Simulation summary

Task: estimate the r²SCAN result for Cd3Hg9S10Se2 (space group Pm).
Answer: E_mix (ref. Cd6S5Se and Hg6S5Se, both R3m) 1.588 meV atom⁻¹

Task: estimate the HSE result for Cd5Hg7S10Se2 (space group Pm) (remark: doubtful: it includes the strain energy of another functional's geometry).
Answer: E_mix (ref. Cd6S5Se and Hg6S5Se, both R3m) 0.299 meV atom⁻¹